LaAlSe₃ in #12, S_{Se} (next to 2 Al), 1 in 18
functional: r²SCAN+D3(BJ)
calculated widest DOS gap near the Fermi level EF: 1.569 eV
calculated ε(lowest unoccupied) − ε(highest occupied): 1.569 eV

Y₆ScGaN₈ in #166
functional: HSE
calculated widest DOS gap near the Fermi level EF: 1.239 eV
calculated ε(lowest unoccupied) − ε(highest occupied): 1.239 eV

SrCaAl₄O₈ in #44, Alᵢ[0], 42-atom cell
functional: HSE
calculated widest DOS gap near the Fermi level EF: 2.734 eV
calculated ε(lowest unoccupied) − ε(highest occupied): 1.603 eV
total magnetic moment per cell: 1 μB
maximum atom-resolved spin moment: 0.071 μB

beta′-molybdic oxide
functional: PBEsol0
calculated widest DOS gap near the Fermi level EF: 3.403 eV
calculated ε(lowest unoccupied) − ε(highest occupied): 3.403 eV
experiment: MoO3 (Pnma): band gap = 2.9 eV (crystalline)

Ga₂Al₃As₂Sb₃ in #160, In_{Al} (next to 3 As and 1 Sb), 1 in 12
functional: HISS
calculated widest DOS gap near the Fermi level EF: 0.737 eV
calculated ε(lowest unoccupied) − ε(highest occupied): 0.737 eV

BaCaC₂O₆ in #11, B_{C} (site 2 of 2), 1 in 8
functional: HSE
calculated widest DOS gap near the Fermi level EF: 4.951 eV
calculated ε(lowest unoccupied) − ε(highest occupied): 1.835 eV
total magnetic moment per cell: 1 μB
maximum atom-resolved spin moment: 0.541 μB

germanium(IV) selenide in #122
functional: DSH
calculated widest DOS gap near the Fermi level EF: 3.099 eV
calculated ε(lowest unoccupied) − ε(highest occupied): 3.099 eV
experiment: GeSe2 (amorphous): optical gap = 2.2 eV (optical absorption)

MgZrRhAl in F-43m
functional: HSE
calculated widest DOS gap near the Fermi level EF: 0.945 eV
calculated ε(lowest unoccupied) − ε(highest occupied): 0.945 eV

Ba₂NbN₃ in #15, V_{Nb}[0], 24-atom cell
functional: DD-PBE0
calculated widest DOS gap near the Fermi level EF: 1.211 eV
calculated ε(lowest unoccupied) − ε(highest occupied): 0.810 eV
total magnetic moment per cell: 5 μB
maximum atom-resolved spin moment: 1.593 μB

kesterite copper zinc tin sulfide, Pd_{Zn}, 1 in 4
functional: HSE
calculated widest DOS gap near the Fermi level EF: 0.637 eV
calculated ε(lowest unoccupied) − ε(highest occupied): 0.000 eV
maximum atom-resolved spin moment: 0.001 μB

HgZn₄S₃Se₂ in #44, V_{Zn}[0] (site 4 of 4), 30-atom cell
functional: r²SCAN+rVV10
calculated widest DOS gap near the Fermi level EF: 1.421 eV
calculated ε(lowest unoccupied) − ε(highest occupied): 0.000 eV

Cs₂SCl₄Br₂ in #139, Se_{Br}, 1 in 8
functional: r²SCANh
remark: doubtful: the run may have ended in a false, metastable or unconverged electronic or spin state
calculated widest DOS gap near the Fermi level EF: 1.862 eV
calculated ε(lowest unoccupied) − ε(highest occupied): 0.000 eV

LiCd₂AlSe₄ in #82, Ni_{Al}, 1 in 5
functional: r²SCAN+rVV10
calculated widest DOS gap near the Fermi level EF: 1.143 eV
calculated ε(lowest unoccupied) − ε(highest occupied): 0.656 eV

MgS in F-43m, neutral S interstitial, 54-atom cell
functional: DD-RSH-CAM
calculated widest DOS gap near the Fermi level EF: 4.759 eV
calculated ε(lowest unoccupied) − ε(highest occupied): 4.759 eV

MgHgSi₂As₄ in #82, Ga_{Si} (site 2 of 2), 1 in 16
functional: GGA-PBEsol
calculated widest DOS gap near the Fermi level EF: 0.668 eV
calculated ε(lowest unoccupied) − ε(highest occupied): 0.000 eV

Cs₂TeO₂F₄ in #12, V_{O}[0], 36-atom cell
functional: HSE
calculated widest DOS gap near the Fermi level EF: 4.958 eV
calculated ε(lowest unoccupied) − ε(highest occupied): 4.958 eV

GaAl₇P₈ in #111, Si_{Al} (site 2 of 4), 1 in 14
functional: PBEsol+D3(BJ)
calculated widest DOS gap near the Fermi level EF: 1.282 eV
calculated ε(lowest unoccupied) − ε(highest occupied): 0.000 eV

CdZn3S2Se2 in Pm, neutral Se vacancy (next to 4 Zn), 32-atom cell
functional: HSE
calculated widest DOS gap near the Fermi level EF: 2.552 eV
calculated ε(lowest unoccupied) − ε(highest occupied): 2.552 eV

Pb₅STe₄ in #12, Bi_{Pb} (next to 6 Te), 1 in 15
functional: DFT-LDA
remark: doubtful: the cells may differ in a second way, such as a distortion that only some of them made, so their differences needn't come from the stated change
calculated widest DOS gap near the Fermi level EF: 0.532 eV

SrVSi₂O₇ in #11, In_{V}, 1 in 4
functional: CAM-B3LYP
calculated widest DOS gap near the Fermi level EF: 3.956 eV
calculated ε(lowest unoccupied) − ε(highest occupied): 3.329 eV
total magnetic moment per cell: 2 μB
maximum atom-resolved spin moment: 0.838 μB

Ga2Al2PAs3 in Cm
functional: r²SCAN+rVV10
calculated widest DOS gap near the Fermi level EF: 1.635 eV
calculated ε(lowest unoccupied) − ε(highest occupied): 1.635 eV

W3MoSe7Te in Pm, neutral W vacancy (site 3 of 3), 24-atom cell
functional: HSE06+D3(BJ)
calculated widest DOS gap near the Fermi level EF: 0.234 eV
calculated ε(lowest unoccupied) − ε(highest occupied): 0.234 eV

Y₂ScInN₄ in #12, V_{Y}[0] (site 1 of 2), 32-atom cell
functional: HISS
calculated widest DOS gap near the Fermi level EF: 1.385 eV
calculated ε(lowest unoccupied) − ε(highest occupied): 0.324 eV
total magnetic moment per cell: 3 μB
maximum atom-resolved spin moment: 0.718 μB

FeSeS in #14
functional: HSE
calculated widest DOS gap near the Fermi level EF: 2.234 eV
calculated ε(lowest unoccupied) − ε(highest occupied): 2.234 eV

HfSn₃S₅Se₃ in #6, V_{Se}[0] (next to 1 Hf and 2 Sn), 36-atom cell
functional: rVV10
calculated widest DOS gap near the Fermi level EF: 0.308 eV
calculated ε(lowest unoccupied) − ε(highest occupied): 0.000 eV

chalcopyrite AIS
functional: HLE17
calculated widest DOS gap near the Fermi level EF: 1.409 eV
calculated ε(lowest unoccupied) − ε(highest occupied): 1.409 eV
experiment: band gap = 1.9 eV (chalcopyrite)

LiCa₄B₃N₆ in #229, Ge_{B}, 1 in 6
functional: HSE
calculated widest DOS gap near the Fermi level EF: 1.460 eV
calculated ε(lowest unoccupied) − ε(highest occupied): 1.460 eV
total magnetic moment per cell: 1 μB
maximum atom-resolved spin moment: 0.205 μB

ThNAt in #129, C_{N}, 1 in 8
functional: r²SCAN+D3(BJ)
calculated widest DOS gap near the Fermi level EF: 2.171 eV
calculated ε(lowest unoccupied) − ε(highest occupied): 0.346 eV

PNO in Cc, S substituting for O, 1 in 12
functional: HSE
calculated widest DOS gap near the Fermi level EF: 6.222 eV
calculated ε(lowest unoccupied) − ε(highest occupied): 6.222 eV

Cd3ZnS2Te2 in P3m1, neutral Cd-on-Te antisite (next to 4 Cd), 32-atom cell
functional: HSE
calculated widest DOS gap near the Fermi level EF: 0.720 eV
calculated ε(lowest unoccupied) − ε(highest occupied): 0.126 eV

Na4GeO4 in P-1, S substituting for O (site 2 of 4), 1 in 16
functional: HSEsol
calculated widest DOS gap near the Fermi level EF: 4.136 eV
calculated ε(lowest unoccupied) − ε(highest occupied): 4.136 eV

InGaSe₂ in #51, Cd_{In}, 1 in 8
functional: HSE06+D3(BJ)
calculated widest DOS gap near the Fermi level EF: 0.951 eV
calculated ε(lowest unoccupied) − ε(highest occupied): 0.000 eV